{"formula": "In5N4Sb", "sg": "R3m, No. 160", "xc": "MACE-MPA-0 (machine-learned potential)", "atomic volume [Å³ per atom]": 20.4}
{"formula": "AlSb (aluminum antimonide)", "sg": "P63/mmc, No. 194", "xc": "GGA-PBEsol", "⟨vF⟩ [10⁵ m/s]": 8.494, "total energy per atom referenced to the zinc-blende (B3) structure [meV/atom]": 120.7}